At the rev-vdW-DF2//r2SCAN+rVV10 level, a neutral Si atom on In's site in clean InAs(111)B-2×2 (1.92 nm² cell) (remark: r2SCAN+rVV10 missed its lab check) shows a segregation energy from the sixth atomic layer to the second atomic layer (negative if favourable) of -0.29 eV and a segregation energy from the sixth atomic layer to the fourth atomic layer (negative if favourable) of 0.12 eV.